Computed values

## gaseous AlMe2I, name: iododimethylaluminium
CCSD(T)//ωB97X-D3(BJ) results
vertical ionization energy: 9.47 eV
adiabatic ionization energy: 9.10 eV